Formula  Space group  Method  Result
orthorhombic Ge$_{17}$Si$_3$Se$_{36}$S$_4$  P222  HSEsol  energy of formation -0.31 eV per atom
TiTaC2  R-3m  r²SCAN  spin polarisation of the current, negative for the minority spin 0.00 %; lowest plasma frequency of any direction 6.19 eV; highest plasma frequency of any direction 6.46 eV; resistivity times mean free path 9.7 10⁻¹⁶ Ω m²; resistivity times mean free path, along the best axis 9.3 10⁻¹⁶ Ω m²; resistivity times mean free path, along the worst axis 10.0 10⁻¹⁶ Ω m²